First-principles data

At the r²SCANh level, monoclinic Ag24NbP7Se32 in Cm, No. 8 shows a computed SOC-corrected band gap of 1.52 eV, a theoretical density of 5.67 g cm⁻³ and a ΔE vs. competing phases of 10 meV/atom. According to r2SCAN meta-GGA, AgZnInSe3 in Cm has a formation energy of -0.62 eV per atom. At the r²SCAN+rVV10 level, rhombohedral MgSTeZn in R3m, No. 160 shows a computed E_gap of 2.07 eV. At the r2SCAN meta-GGA level, tetragonal SiTe2Zr4 in I4/mcm, No. 140 shows a theoretical density of 6.85 g cm⁻³, a ΔE vs. competing phases of 34 meV/atom, an E_coh of 5.49 eV per atom and a Fermi-level density of states of 0.61 per eV per atom. At the the study of a defect in HSE06 (with r²SCAN+rVV10's lattice and size correction) level, Sn substituting for As in rhombohedral As2STe2 in R-3m, No. 166 shows a donor ionisation energy EC − ED calculated with HSE06 of 0.37 eV, an EA − E_VBM of the defect (HSE06) of 0.63 eV and a HSE06-calculated depth ΔE of the deepest defect level from the closer of Ec and Ev of 0.37 eV. At the HSE06 hybrid DFT level, monoclinic Cr3Fe3Li4O16Sb2 in Cm, No. 8 shows a computed E_gap of 3.14 eV. At the r2SCAN meta-GGA level, a neutral Ba vacancy defect in trigonal Ba3N8O6P6 in P-3, No. 147 (Ba-rich) shows an energy of formation of 9.14 eV. At the r²SCAN+rVV10 level, orthorhombic SnTe3Tl2(010) surface in Pnma, No. 62 shows an E_vac − E_VBM of 4.18 eV. At the r²SCAN+rVV10 level, zircon-type LuO4V shows a theoretical density of 6.32 g cm⁻³, a ΔE vs. competing phases of -209 meV/atom and an E_coh of 6.75 eV per atom. Measurements on LuO4V (I41/amd) find a density of 6.23 g/cm³ (zircon type). According to r²SCAN+rVV10, layered alpha-AlLiO2(10-14) surface has an E_vac − E_CBM (semilocal DFT) of -1.58 eV and an ionization energy (IE) calculated with a semilocal XC functional of 6.31 eV. According to r2SCAN meta-GGA, Ti4TaGe3 in P-31m has a theoretical density of 7.52 g cm⁻³, a ΔE vs. competing phases of 8 meV/atom, an E_coh of 5.47 eV per atom and a Fermi-level density of states of 0.59 per eV per atom. At the HSE06 hybrid DFT level, orthorhombic La2CoO4 in Cmce shows a formation energy of -2.91 eV per atom.